Computed values

NO adsorbed on H-terminated Ge(100)-(2×1) with one H per dimer atom, coverage 0.78 per nm², intact by ωB97M-V//r2SCAN+rVV10 (remark: not checked against measurements; at best metastable, as a reacted form is lower in r2SCAN+rVV10) => adsorption energy, defined as E(adsorbate/surface) − E(surface) − E(free adsorbate) -0.15 eV
SiHMe3 adsorbed on Si(111), with one Cl on each top Si atom, coverage 0.87 per nm², intact by ωB97M-V//r2SCAN+rVV10 (remark: not checked against measurements) => adsorption energy, defined as E(adsorbate/surface) − E(surface) − E(free adsorbate) -0.33 eV
iPrOH adsorbed on hydroxylated bixbyite In2O3(111), with 3.4 bridging OH per nm², coverage 0.56 per nm², intact by r2SCAN+rVV10 (remark: not checked against measurements) => adsorption energy, defined as E(adsorbate/surface) − E(surface) − E(free adsorbate) -1.32 eV
H2O adsorbed on Mo(321) precovered with 2.7 CH2CHCH2 per nm², 1.11 nm² cell by rev-vdW-DF2 (remark: this method missed its lab check on clean surfaces; the layer rearranges into a higher form than its reference, and a lower one may exist) => energy of adsorption (negative = exothermic) -0.53 eV, ΔE<sub>ads</sub> relative to the clean surface (positive = weaker adsorption) 0.33 eV